Calculated properties

AgNa4F5 in Immm, Ca substitutional on Na, crystallographic site 4i, (x, y, z) = (0, 0, 0.2) / r2SCAN with HSE06 band edges (remark: further charges may be stable) / unpaired electrons (charge +1): 0.00 / unpaired electrons (charge 0): 1
ZrMo2O8 (zirconium(IV) molybdate) in C2/m, Mo interstitial / r2SCAN+rVV10 with HSE06 band edges (remark: further charges may be stable) / unpaired electrons (charge 0): 0.00
Y7LaO12 in C2/c, Mg substitutional on Y, Wyckoff site 4b, x = 0, y = 0.5, z = 0 / r2SCAN with HSE06 band edges / unpaired electrons (charge +1): 0.00 / unpaired electrons (charge 0): 1 / unpaired electrons (charge -1): 0.00
In5Bi3S12 in C2/m, Sn substitutional on In, crystallographic site 4i, (x, y, z) = (0.4, 0, 0.01) / r2SCAN with HSE06 band edges / unpaired electrons (charge +1): 0.00 / unpaired electrons (charge 0): 1 / unpaired electrons (charge -1): 0.00